Relaxed structures from a DFT study of CH2CC adsorbed on Al-terminated D023-ZrAl3(110)

They can include metastable forms and reference structures, such as a clean host or a free molecule. Learned potentials proposed many of the starting structures, and made any amorphous part.

A slab (Al66C3H2Zr18), relaxed in rev-vdW-DF2 with the first 48 atoms held:
89
Lattice="12.1265 0 0 -0.2084 12.1247 0 0 0 25" pbc="T T F"
Al 6.063 0 6
Al 0.993 1.01 6
Al 8.05 2.021 6
Al 2.979 3.031 6
Al 10.036 4.042 6
Al 4.966 5.052 6
Al -0.104 6.062 6
Al 6.952 7.073 6
Al 1.882 8.083 6
Al 8.938 9.094 6
Al 3.869 10.104 6
Al 10.925 11.114 6
Al 3.529 0.505 7.417
Zr 10.662 1.439 7.417
Zr 5.437 2.602 7.417
Al 0.444 3.537 7.417
Al 7.502 4.546 7.417
Zr 2.508 5.481 7.417
Zr 9.41 6.644 7.417
Al 4.416 7.579 7.417
Al 11.474 8.588 7.417
Zr 6.481 9.523 7.417
Zr 1.256 10.685 7.417
Al 8.389 11.62 7.417
Al 6.063 0 8.834
Al 0.993 1.01 8.834
Al 8.05 2.021 8.834
Al 2.979 3.031 8.834
Al 10.036 4.042 8.834
Al 4.966 5.052 8.834
Al -0.104 6.062 8.834
Al 6.952 7.073 8.834
Al 1.882 8.083 8.834
Al 8.938 9.094 8.834
Al 3.869 10.104 8.834
Al 10.925 11.114 8.834
Zr 3.451 0.581 10.25
Al 10.584 1.516 10.25
Al 5.515 2.525 10.25
Zr 0.522 3.46 10.25
Zr 7.423 4.623 10.25
Al 2.43 5.558 10.25
Al 9.488 6.567 10.25
Zr 4.495 7.502 10.25
Zr 11.396 8.665 10.25
Al 6.403 9.599 10.25
Al 1.334 10.608 10.25
Zr 8.467 11.543 10.25
Al 6.069 0.005 11.587
Al 8.061 2.022 11.585
Al 10.034 4.029 11.585
Al 12.017 6.055 11.586
Al 1.884 8.082 11.636
Al 3.869 10.102 11.638
Al 1.015 1.025 11.707
Al 2.974 3.025 11.718
Al 4.973 5.079 11.72
Al 6.924 7.065 11.721
Al 8.944 9.099 11.719
Al 10.911 11.09 11.71
Zr 5.474 2.623 13.034
Zr 9.388 6.606 13.033
Zr 10.699 1.402 13.093
Zr 2.488 5.5 13.062
Zr 6.461 9.541 13.065
Zr 1.273 10.672 13.078
Al 3.525 0.592 13.314
Al 11.387 8.59 13.309
Al 0.517 3.475 13.416
Al 7.432 4.614 13.446
Al 4.445 7.55 13.37
Al 8.456 11.544 13.424
Al 6.084 0.055 14.245
Al 8.075 2.019 14.241
Al 10.036 4.014 14.241
Al 11.966 6.039 14.244
Al 1.798 7.983 14.397
Al 3.958 10.188 14.4
Al 1.071 0.983 14.54
Al 3.001 3.025 14.518
Al 4.966 5.088 14.549
Al 6.916 7.071 14.549
Al 8.947 9.069 14.519
Al 10.964 11.029 14.558
C 2.169 9.777 15.12
C 1.203 10.713 15.489
C 0.653 11.166 16.655
H -0.109 11.955 16.697
H 0.978 10.769 17.623

A slab (Al66C3H2Zr18), relaxed in rev-vdW-DF2 with the first 48 atoms held:
89
Lattice="12.1265 0 0 -0.2084 12.1247 0 0 0 25" pbc="T T F"
Al 6.063 0 6
Al 0.993 1.01 6
Al 8.05 2.021 6
Al 2.979 3.031 6
Al 10.036 4.042 6
Al 4.966 5.052 6
Al -0.104 6.062 6
Al 6.952 7.073 6
Al 1.882 8.083 6
Al 8.938 9.094 6
Al 3.869 10.104 6
Al 10.925 11.114 6
Al 3.529 0.505 7.417
Zr 10.662 1.439 7.417
Zr 5.437 2.602 7.417
Al 0.444 3.537 7.417
Al 7.502 4.546 7.417
Zr 2.508 5.481 7.417
Zr 9.41 6.644 7.417
Al 4.416 7.579 7.417
Al 11.474 8.588 7.417
Zr 6.481 9.523 7.417
Zr 1.256 10.685 7.417
Al 8.389 11.62 7.417
Al 6.063 0 8.834
Al 0.993 1.01 8.834
Al 8.05 2.021 8.834
Al 2.979 3.031 8.834
Al 10.036 4.042 8.834
Al 4.966 5.052 8.834
Al -0.104 6.062 8.834
Al 6.952 7.073 8.834
Al 1.882 8.083 8.834
Al 8.938 9.094 8.834
Al 3.869 10.104 8.834
Al 10.925 11.114 8.834
Zr 3.451 0.581 10.25
Al 10.584 1.516 10.25
Al 5.515 2.525 10.25
Zr 0.522 3.46 10.25
Zr 7.423 4.623 10.25
Al 2.43 5.558 10.25
Al 9.488 6.567 10.25
Zr 4.495 7.502 10.25
Zr 11.396 8.665 10.25
Al 6.403 9.599 10.25
Al 1.334 10.608 10.25
Zr 8.467 11.543 10.25
Al 6.057 0 11.633
Al 8.053 2.02 11.588
Al 10.035 4.054 11.587
Al 12.008 6.062 11.585
Al 1.876 8.077 11.585
Al 3.873 10.103 11.638
Al 1.021 1.018 11.721
Al 2.971 3.001 11.722
Al 4.966 5.054 11.717
Al 6.92 7.056 11.727
Al 8.955 9.113 11.699
Al 10.92 11.109 11.718
Zr 10.683 1.48 13.032
Zr 2.464 5.457 13.029
Zr 5.454 2.576 13.07
Zr 9.366 6.681 13.094
Zr 6.492 9.552 13.067
Zr 1.277 10.665 13.06
Al 4.429 7.492 13.29
Al 8.483 11.632 13.307
Al 3.503 0.525 13.379
Al 0.509 3.468 13.446
Al 11.417 8.655 13.399
Al 7.406 4.629 13.468
Al 8.098 2.042 14.246
Al 10.026 4.069 14.243
Al 11.985 6.06 14.239
Al 1.86 8.021 14.241
Al 6.15 0.058 14.389
Al 3.769 10.009 14.396
Al 1.026 1.01 14.549
Al 2.972 2.993 14.549
Al 4.919 5.057 14.515
Al 8.933 9.172 14.502
Al 10.921 11.135 14.514
Al 6.815 7.115 14.661
C 5.561 10.37 15.141
C 6.511 9.425 15.463
C 6.708 8.477 16.475
H 7.703 8.044 16.649
H 6.059 8.475 17.359

A slab (Al66C3H2Zr18), relaxed in rev-vdW-DF2 with the first 48 atoms held:
89
Lattice="12.1265 0 0 -0.2084 12.1247 0 0 0 25" pbc="T T F"
Al 6.063 0 6
Al 0.993 1.01 6
Al 8.05 2.021 6
Al 2.979 3.031 6
Al 10.036 4.042 6
Al 4.966 5.052 6
Al -0.104 6.062 6
Al 6.952 7.073 6
Al 1.882 8.083 6
Al 8.938 9.094 6
Al 3.869 10.104 6
Al 10.925 11.114 6
Al 3.529 0.505 7.417
Zr 10.662 1.439 7.417
Zr 5.437 2.602 7.417
Al 0.444 3.537 7.417
Al 7.502 4.546 7.417
Zr 2.508 5.481 7.417
Zr 9.41 6.644 7.417
Al 4.416 7.579 7.417
Al 11.474 8.588 7.417
Zr 6.481 9.523 7.417
Zr 1.256 10.685 7.417
Al 8.389 11.62 7.417
Al 6.063 0 8.834
Al 0.993 1.01 8.834
Al 8.05 2.021 8.834
Al 2.979 3.031 8.834
Al 10.036 4.042 8.834
Al 4.966 5.052 8.834
Al -0.104 6.062 8.834
Al 6.952 7.073 8.834
Al 1.882 8.083 8.834
Al 8.938 9.094 8.834
Al 3.869 10.104 8.834
Al 10.925 11.114 8.834
Zr 3.451 0.581 10.25
Al 10.584 1.516 10.25
Al 5.515 2.525 10.25
Zr 0.522 3.46 10.25
Zr 7.423 4.623 10.25
Al 2.43 5.558 10.25
Al 9.488 6.567 10.25
Zr 4.495 7.502 10.25
Zr 11.396 8.665 10.25
Al 6.403 9.599 10.25
Al 1.334 10.608 10.25
Zr 8.467 11.543 10.25
Al 6.064 0.015 11.585
Al 8.038 2.021 11.587
Al 10.037 4.039 11.588
Al -0.105 6.069 11.633
Al 1.884 8.079 11.637
Al 3.875 10.111 11.585
Al 0.999 1.016 11.718
Al 2.961 3.015 11.698
Al 4.981 5.084 11.726
Al 6.95 7.073 11.717
Al 8.969 9.102 11.722
Al 10.918 11.087 11.721
Zr 10.622 1.418 13.032
Zr 6.504 9.567 13.028
Zr 5.399 2.645 13.094
Zr 2.479 5.47 13.068
Zr 9.436 6.627 13.07
Zr 1.277 10.665 13.06
Al 0.435 3.443 13.309
Al 4.503 7.568 13.289
Al 3.461 0.559 13.398
Al 11.453 8.613 13.379
Al 8.459 11.556 13.446
Al 7.417 4.64 13.469
Al 6.065 0.037 14.239
Al 8.023 2.03 14.243
Al 10.016 3.993 14.247
Al 3.93 10.127 14.241
Al 11.966 5.975 14.391
Al 1.974 8.186 14.394
Al 0.973 1.013 14.514
Al 2.903 3.033 14.5
Al 6.946 7.119 14.516
Al 8.977 9.102 14.549
Al 10.926 11.081 14.548
Al 4.919 5.188 14.659
C 1.644 6.389 15.14
C 2.608 5.458 15.464
C 3.551 5.271 16.48
H 4.009 4.286 16.644
H 3.539 5.917 17.366

A slab (Al66C3H2Zr18), relaxed in rev-vdW-DF2 with the first 48 atoms held:
89
Lattice="12.1265 0 0 -0.2084 12.1247 0 0 0 25" pbc="T T F"
Al 6.063 0 6
Al 0.993 1.01 6
Al 8.05 2.021 6
Al 2.979 3.031 6
Al 10.036 4.042 6
Al 4.966 5.052 6
Al -0.104 6.062 6
Al 6.952 7.073 6
Al 1.882 8.083 6
Al 8.938 9.094 6
Al 3.869 10.104 6
Al 10.925 11.114 6
Al 3.529 0.505 7.417
Zr 10.662 1.439 7.417
Zr 5.437 2.602 7.417
Al 0.444 3.537 7.417
Al 7.502 4.546 7.417
Zr 2.508 5.481 7.417
Zr 9.41 6.644 7.417
Al 4.416 7.579 7.417
Al 11.474 8.588 7.417
Zr 6.481 9.523 7.417
Zr 1.256 10.685 7.417
Al 8.389 11.62 7.417
Al 6.063 0 8.834
Al 0.993 1.01 8.834
Al 8.05 2.021 8.834
Al 2.979 3.031 8.834
Al 10.036 4.042 8.834
Al 4.966 5.052 8.834
Al -0.104 6.062 8.834
Al 6.952 7.073 8.834
Al 1.882 8.083 8.834
Al 8.938 9.094 8.834
Al 3.869 10.104 8.834
Al 10.925 11.114 8.834
Zr 3.451 0.581 10.25
Al 10.584 1.516 10.25
Al 5.515 2.525 10.25
Zr 0.522 3.46 10.25
Zr 7.423 4.623 10.25
Al 2.43 5.558 10.25
Al 9.488 6.567 10.25
Zr 4.495 7.502 10.25
Zr 11.396 8.665 10.25
Al 6.403 9.599 10.25
Al 1.334 10.608 10.25
Zr 8.467 11.543 10.25
Al 8.047 2.032 11.572
Al 12.017 6.053 11.644
Al 1.871 8.088 11.589
Al 3.872 10.108 11.583
Al 5.853 12.117 11.583
Al 0.998 1.042 11.719
Al 2.948 3.032 11.725
Al 10.043 4.039 11.662
Al 4.958 5.056 11.712
Al 8.953 9.105 11.739
Al 10.921 11.106 11.704
Al 6.931 7.036 11.77
Zr 5.413 2.575 13.04
Zr 9.443 6.629 13.002
Zr 1.286 10.716 13.029
Zr 10.637 1.421 13.055
Zr 2.49 5.507 13.091
Zr 6.485 9.505 13.073
Al 11.476 8.683 13.226
Al 7.433 4.551 13.295
Al 3.442 0.59 13.446
Al 0.386 3.583 13.418
Al 8.451 11.53 13.399
Al 4.494 7.509 13.466
Al 7.989 1.942 14.22
Al 3.875 10.106 14.238
Al 5.838 12.096 14.235
Al 1.884 8.134 14.253
Al 9.877 3.886 14.417
Al 11.974 6.273 14.4
Al 0.969 1.061 14.541
Al 2.917 3.044 14.549
Al 5.004 5.038 14.543
Al 10.925 11.067 14.521
Al 8.979 9.054 14.642
Al 7.064 7.053 14.75
C 9.064 7.108 15.246
C 10.1 6.218 15.475
C 9.98 4.941 16.188
H 10.893 4.565 16.673
H 9.099 4.846 16.841
